Calculated properties

We ran HSE06 on BaSrPt2As2 [P-3m1, no. 164] (remark: without LO-TO splitting) and found that its top zone-centre optical mode is 210 cm⁻¹.
When KHBr2 [R-3m, no. 166] (on the lattice of KHCl2) is calculated with optPBE-vdW (remark: without LO-TO splitting), the top zone-centre optical mode is 1047 cm⁻¹.
When Sr2AgAs [Fm-3m] is calculated with PBEsol (remark: without LO-TO splitting), the top zone-centre optical mode is 125 cm⁻¹.
When NaLaAuSb [F-43m, no. 216] (on the lattice of NaLaAuBi) is calculated with PBEsol (remark: without LO-TO splitting), the top zone-centre optical mode is 156 cm⁻¹.
We ran MACE-MPA-0 (machine-learned potential) on KNbS3 [R-3, no. 148] (remark: without LO-TO splitting) and found that its top zone-centre optical mode is 356 cm⁻¹.
When HgF2 (mercuric fluoride) [Pnma, no. 62] (+3% uniaxial strain along [100]) is calculated with PET-OMAD-S+D3(BJ) (machine-learned potential) (remark: without LO-TO splitting), the top zone-centre optical mode is 380 cm⁻¹.
When CoAlGe [P4/nmm, no. 129] (+2% biaxial strain in the (110) plane) is calculated with PBEsol (remark: without LO-TO splitting), the top zone-centre optical mode is 335 cm⁻¹.
When Rb2CdF2Cl2 [I4/mmm] (at 3 GPa) is calculated with vdW-DF3-opt2 (remark: without LO-TO splitting), the top zone-centre optical mode is 379 cm⁻¹.
We ran HSE06 on Ru2AlSi [Fm-3m, no. 225] (+1% uniaxial strain along [110]) (remark: without LO-TO splitting) and found that its top zone-centre optical mode is 366 cm⁻¹.
We ran PBEsol on Ag3TaSSe3 [R3m, no. 160] (-2.25% biaxial strain in the (0001) plane) (remark: without LO-TO splitting) and found that its top zone-centre optical mode is 380 cm⁻¹.
When SrAl4O7 (strontium dialuminate) [C2/c, no. 15] (+2% biaxial strain in the (001) plane) is calculated with PBEsol (remark: without LO-TO splitting), the top zone-centre optical mode is 910 cm⁻¹.
When MnGa2S4 (manganese thiogallate) [I-4, no. 82] (+1.5% biaxial strain in the (001) plane) is calculated with PBEsol (remark: without LO-TO splitting), the top zone-centre optical mode is 348 cm⁻¹.